Computed values

uranium oxytelluride (UOTe) in #129, neutral oxygen vacancy defect (Vac_O), 24-atom cell by r2SCAN (remark: doubtful: the cells may be in different spin or electronic states, so their differences needn't come from the stated change) → density of states within about 0.4 eV of the Fermi level 0.627 states/eV per atom
Y3Ag3Si2Ge in #157, arsenic replacing silicon (As_Si), 1 in 6 by PBEsol → density of states within about 0.4 eV of the Fermi level 0.222 states/eV per atom
Mg-Ni-Al compound Mg2NiAl3 in #194, calcium replacing magnesium (Ca_Mg), 8.33% Ca by WC → density of states within about 0.4 eV of the Fermi level 0.320 states/eV per atom
Hf5Te4 (hafnium telluride) in #87 by r²SCAN+D3(BJ)-ATM → density of states within about 0.4 eV of the Fermi level 0.542 states/eV per atom
LaCu4P3 (lanthanum copper phosphide) in #123, neutral copper vacancy defect (Vac_Cu), 32-atom cell by HSE06 → density of states within about 0.4 eV of the Fermi level 0.298 states/eV per atom
Au-Sn compound AuSn2 in #15 by TM → density of states within about 0.4 eV of the Fermi level 0.435 states/eV per atom
EuAl2Ge2 (europium aluminum germanide) in #164 by HISS → density of states within about 0.4 eV of the Fermi level 0.077 states/eV per atom, spin polarisation near the Fermi level 41.70 %, largest spin moment on one atom 6.941 μB
YScFe2CGe2 in Cm by r²SCAN+rVV10 → density of states within about 0.4 eV of the Fermi level 0.501 states/eV per atom
Nb-W-Mo compound NbW2Mo8 in #12, neutral carbon interstitial defect (C_i), 33-atom cell by HSE06 → density of states within about 0.4 eV of the Fermi level 0.425 states/eV per atom
LaPdGaN (lanthanum palladium gallium nitride) in #129, neutral gallium vacancy defect (Vac_Ga), 32-atom cell by r²SCAN+D3(BJ)-ATM → density of states within about 0.4 eV of the Fermi level 0.300 states/eV per atom
Ta2CSi in #194, neutral native tantalum interstitial (Ta_i), 32-atom cell by OFR2 → density of states within about 0.4 eV of the Fermi level 0.346 states/eV per atom
Hf-Ir-Zn compound HfIr2Zn in #225, aluminum replacing zinc (Al_Zn), 1 in 8 by r2SCAN (remark: doubtful) → density of states within about 0.4 eV of the Fermi level 0.387 states/eV per atom
Co-Al-Ga compound Co6Al3Ga5 in #6 by PBEsol → density of states within about 0.4 eV of the Fermi level 0.723 states/eV per atom, energy of mixing from Co3Ga4 and Co3Al4 in the R-3m structure -9.474 meV/atom
Pd-Cu-In compound Pd9CuIn2 in #123, neutral indium vacancy defect (Vac_In), 24-atom cell by r2SCAN → density of states within about 0.4 eV of the Fermi level 0.889 states/eV per atom
Ca3Sc3ZnS8 in R-3m, Te substituting for S (6-fold site), 1 in 16 by HSE06 → density of states within about 0.4 eV of the Fermi level 0.201 states/eV per atom
Y4SbAsSe2 in #10 by LDA → density of states within about 0.4 eV of the Fermi level 0.370 states/eV per atom
Ta2Ti3C5 (tantalum titanium carbide) in #166, neutral titanium vacancy defect (Vac_Ti) (site 2 of 2), 40-atom cell by r²SCAN-L → density of states within about 0.4 eV of the Fermi level 0.260 states/eV per atom
TaNb2ReS8 (tantalum niobium rhenium sulfide) in #44 by HSE06+D3(BJ) → density of states within about 0.4 eV of the Fermi level 0.318 states/eV per atom
Sr2ScCuO6 (strontium scandium copper oxide) in #225 by r2SCAN → density of states within about 0.4 eV of the Fermi level 0.451 states/eV per atom
Pt2Al3 in P-3m1, Ru substituting for Pt, 1 in 18 by rSCAN → density of states within about 0.4 eV of the Fermi level 0.208 states/eV per atom
Hf8Ga2C3N3 in #164, neutral native carbon interstitial (C_i), 48-atom cell by PBEsol → density of states within about 0.4 eV of the Fermi level 0.284 states/eV per atom
Ga2B5N6As in #8 by PBEsol → density of states within about 0.4 eV of the Fermi level 0.026 states/eV per atom
Pd7Te (palladium telluride) in #225 by LDA (VWN) → density of states within about 0.4 eV of the Fermi level 1.248 states/eV per atom
Ca2Pd9Sb4 (calcium palladium antimonide) in #164, neutral palladium vacancy defect (Vac_Pd) (next to 3 Ca, 5 Pd and 3 Sb), 45-atom cell by r2SCAN → density of states within about 0.4 eV of the Fermi level 0.464 states/eV per atom